Calculated properties

Task: estimate the OFR2 result for ordered Mg0.5Zn1.5RhSi [No. 156] (remark: doubtful: it includes the strain energy of another functional's geometry).
Answer: energy of formation -0.45 eV per atom